DFT (PBE) gives HfNiSi (hafnium nickel silicide) (F-43m) a lowest optical phonon at the zone centre (negative if imaginary) of 235.9 cm⁻¹ and a birefringence (extraordinary less ordinary index) of 0.000.
PET-MAD-S 1.6 (machine-learned potential) predicts that Sn4MgSeTe4 (I4mm) has a lowest optical phonon at the zone centre (negative if imaginary) of -69.56 cm⁻¹.
SevenNet-0 (machine-learned potential) gives Na2Mg3P2S (P4/mmm) (-2.4% equibiaxial strain in (001), other strain components zero) a lowest optical phonon at the zone centre (negative if imaginary) of 58.95 cm⁻¹.
PET-OMat-S (machine-learned potential) predicts that an atomically thin sheet of TiS2 (titanium sulfide) has a lowest optical phonon at the zone centre (negative if imaginary) of 54.34 cm⁻¹.
MACE-MPA-0 (machine-learned potential) gives RuNiSi2 (ruthenium nickel silicide) (P2_1) (-3% strain along the [001] axis, no transverse cell relaxation) a lowest optical phonon at the zone centre (negative if imaginary) of 124.5 cm⁻¹.
rigid-ion Morse (force field) predicts that BaAl2TiO6 (barium aluminum titanium oxide) (P2_1/m) has a lowest optical phonon at the zone centre (negative if imaginary) of -96.68 cm⁻¹.
PET-OMat-S (machine-learned potential) predicts that GaBP2 (R3m) (+0.8% equibiaxial strain in (0001)) has a lowest optical phonon at the zone centre (negative if imaginary) of 128.1 cm⁻¹.
PET-MAD-S 1.6+D3(BJ) (machine-learned potential) gives stannite InZn2CuSe4 (external pressure of 1.5 GPa) a lowest optical phonon at the zone centre (negative if imaginary) of 59.81 cm⁻¹.